DFT results

## 2H-aluminium nitride, point defect As(N), orientation-averaged, 1E20 defects/cm3, defect charge +1 e, 1 unpaired e⁻, free-carrier scattering not included
PBEsol (partly with r2SCAN force constants) + T-matrix and Boltzmann transport results
remark: the same calculation in r2SCAN missed its lab check on dopants that give free carriers; leaves out scattering by the defect's spin or reorientation; from a small supercell, whose images affect the defect strongly; sensitive to a small gap between the defect's levels
lattice thermal conductivity κ_L at room temperature in the mass-only approximation for defect scattering: 151 W m-1 K-1

## alpha-beryllia, point defect Zn(Be), charge state -2, free-carrier scattering neglected, defect concentration 1 × 10²⁰ cm⁻³, directionally averaged
r2SCAN + T-matrix and Boltzmann transport results
remark: this method missed its lab check on dopants that give free carriers; the defect's scattering is probably a little low
lattice contribution to thermal conductivity at room temperature including boundary scattering with L_b = 20 nm: 34.5 W m-1 K-1
lattice contribution to thermal conductivity at room temperature including boundary scattering with L_b = 100 nm: 60.0 W m-1 K-1
lattice contribution to thermal conductivity at room temperature including boundary scattering with L_b = 1000 nm: 82.8 W m-1 K-1